Simulation summary

We ran HSE06-D3(BJ)//r2SCAN+rVV10 with a CCSD(T) cluster correction on the reaction SiH3(g) + Cl* → SiH3Cl(g) (abstraction by a radical) at a surface Si atom on Cl-covered Si(110) (lateral cell area of 1.25 nm²) (remark: not checked against measurements; includes the strain of a crowded layer) and found that its reactant adsorption energy (negative if bound) is -0.17 eV, its reaction energy ΔE, separated reactants → separated products is -1.06 eV, its reaction energy excluding product desorption (separated reactants to adsorbed products) is -1.37 eV and its product desorption energy is 0.32 eV. When the etch step (*CH2)2(*O)SiF + H2O(g) → (*CH2)(*O)SiF(OH) + *CH3 (H2O breaking the Si-C back bond; CH2 in place of two of the site's O neighbours) on α-cristobalite SiO2(101) with 4.9 single silanols per nm² (1.63 nm² cell) is calculated with ωB97M-V//r2SCAN+rVV10 with a CCSD(T) cluster correction (remark: not checked against measurements), the reactant adsorption energy before reaction (negative means binding) is -0.54 eV and the reaction energy with the separated reactants as the zero of energy is -0.58 eV.